Simulation summary

| Crystal | Symmetry | System | Functional | Remark | Result |
|---|---|---|---|---|---|
| Pd₃Ag₂Sn | P2/m, No. 10 | (001)-oriented surface, 20.8 Å thick layer | PET-OMat-S (machine-learned potential) | - | surface formation energy 0.88 J/m2 |
| Ba₂CaSeO₆ | Fm3̄m, No. 225 | - | PBEsol | - | heat of formation -2.28 eV/atom |
| Hf₂CuGa₂ | P4/mbm, No. 127 | - | HSE06 | doubtful | D(E) averaged from about 0.2 eV below to about 0.2 eV above EF 0.258 states/eV per atom |
| tetragonal BNaO4Ti | No. 82 | substitutional Zn impurity at the B site, 1 of 5 replaced | HSE06 | doubtful: it includes the strain energy of another functional's geometry | substitutional energy 6.03 eV |